First-principles data

Formula	Symmetry	System	Functional	Remark	Formation energy [eV]
Al2Mg6Sr	P4/mmm	neutral vacancy on the Al sublattice, supercell size: 72 atoms, reference: pure elements	r²SCAN	-	0.71
Zn5Cd3S4Se4	P3m1	neutral Se antisite on the S site (site 1 of 4), supercell size: 48 atoms, reference: pure elements	GGA-PBEsol	-	0.14
Sc4Ru3In	P4/mmm	neutral In vacancy, 32-atom cell, from the pure elements	GGA-PBEsol	-	1.34
Ni3Sn2Sb2	P1	neutral Ni-on-Sb antisite (5-fold site), 35-atom cell, from the pure elements	HSE	doubtful: it includes the strain energy of another functional's geometry	1.02
Ga2In2STe3	R3m	neutral vacancy on the Te sublattice (next to 6 In), supercell size: 32 atoms, reference: pure elements	r²SCAN	doubtful	1.58
BiPdTi6	Pm-3	neutral vacancy on the Ti sublattice, supercell size: 32 atoms, reference: pure elements	PET-MAD-S 1.6 (machine-learned potential)	-	1.99
In6Pd6Ca	C2/m	neutral vacancy on the Pd sublattice (site 2 of 2), supercell size: 26 atoms, reference: pure elements	r2SCAN+SOC	doubtful: it includes the strain energy of another functional's geometry	1.52
SnTiScN	P-3m1	neutral Sn antisite on the Ti site, supercell size: 32 atoms, reference: pure elements	SevenNet-0 (machine-learned potential)	-	3.40
HfSnGe2O8	C2/m	neutral O vacancy (next to 2 Ge and 1 Sn), 36-atom cell, from the pure elements	HSE	-	3.97
LiSrBi	Pnma	neutral Bi-on-Sr antisite, 24-atom cell, from the pure elements	AM05	-	2.60
AlBaGeF	P4/nmm	neutral vacancy on the F sublattice, supercell size: 32 atoms, reference: pure elements	r2SCAN+rVV10	-	5.95
CaCoF5	C2/c	neutral Co interstitial, 28-atom cell, from the pure elements	HSE	not the ground state; doubtful: it includes the strain energy of another functional's geometry	-2.50